With DFT-r2SCAN, we obtain for an Al_Hf-Cu_i pair in monoclinic hafnia (space group No. 14) (charge state -2) a Bader charge of O (one atom 3.1 Å from the defect's centre, the lower in value of 2 sorts there) of -1.37 e, a Bader charge of O (one atom 3.1 Å from the defect's centre, the higher in value of 2 sorts there) of -1.31 e, a Bader charge of O (mean over 2 atoms 3.3 Å from the defect's centre) of -1.31 e, a Bader charge of Hf (one atom 3.3 Å from the defect's centre) of 2.60 e, a Bader charge of Hf (one atom 3.7 Å from the defect's centre) of 2.46 e and a Bader charge of O (one atom 3.7 Å from the defect's centre) of -1.35 e.